Computed values

wurtzite aluminum nitride (space group P6₃mc), Li_Al-Ca_Al complex, charge -2, spin 1/2, about Cs symmetry, nucleus: Al with 4 N at 1.83 to 1.90 Å, 1.83 Å from the atom with the most spin, mean of 2 alike by r²SCAN on HSE06 geometries → aluminum-27 nuclear quadrupole coupling eQV_zz/h -4.24 MHz, site spin magnetisation (Voronoi-cell integration) -0.002 electrons